Computed values

slab model of the orthorhombic Pca21 HfO2 (110) surface (free-standing, 8 cation layers), polar axis along c, under +3% biaxial strain, clean surfaces / one-shot HSE06 on r2SCAN+rVV10 orbitals and geometries (remark: not checked against measurements; it may have no barrier to the lower form; only metastable) / surface energy σ (mean of both faces, relative to the equally strained crystal) 1.52 J m-2 / excess energy over the strain-free bulk monoclinic polymorph (P21/c) 601.5 meV per cation
Co (cobalt metal) [Fm-3m], (221) surface, unreconstructed (111) vicinal / RPBE on rescaled PBEsol geometries (remark: not checked against measurements) / surface energy σ 2.08 J m-2; vs measured: Co (Fm-3m): mean surface energy 1.95 J/m² (solid-vapour, near melting point)
slab model of the tetragonal ZrO2 (110) surface (P42/nmc, free-standing, 6 cation layers), HF adsorbed on both surfaces at 2 per 26 Å² each, indexed to lattice parameters 3.6, 3.6 and 5.2 Å / one-shot HSE06 on r2SCAN+rVV10 orbitals and geometries (remark: not checked against measurements; it may have no barrier to the lower form; only metastable) / surface energy σ (mean of both faces, relative to the crystal and free HF at 0 K) -0.92 J m-2 / energy measured from the monoclinic (P21/c) bulk and a reservoir of free HF at 0 K -155.8 meV per cation
free-standing Hf0.5Zr0.5O2 slab (parent phase: non-polar orthorhombic Pbcn, orientation: (010), cation layers: 6), indices based on a 4.9 × 5.7 × 5.2 Å unit cell, layered Hf/Zr ordering, bare surfaces / r2SCAN+rVV10 (remark: not checked against measurements; it may have no barrier to the lower form; only metastable) / surface energy σ (mean of both faces) 1.63 J m-2 / relative energy ΔE referenced to monoclinic P21/c bulk 568.0 meV per cation / excess energy over the most stable geometry identified for the same slab 22 meV per cation / absolute difference in E_vac between the top and bottom surfaces 0.32 eV
free-standing 6-cation-layer (01-11) slab of hexagonal P-3m1 La2O3, indexing cell 3.9 × 3.9 × 6.1 Å, surface cell 2×1, HF coverage per face: 3 per 55 Å² / r2SCAN+rVV10 (remark: not checked against measurements) / surface energy σ (mean of both faces, relative to the crystal and free HF at 0 K) -0.96 J m-2 / ΔE vs. bulk hexagonal (P-3m1) plus isolated HF at 0 K -273.3 meV per cation / adsorption energy per HF relative to the bare film (negative if favorable) -2.154 eV
W [Im-3m], (734) surface, unreconstructed, vicinal to (211) / RPBE on rescaled PBEsol geometries (remark: not checked against measurements) / surface energy σ 3.34 J m-2; vs measured: W (Im-3m): mean surface energy 2.9 J/m²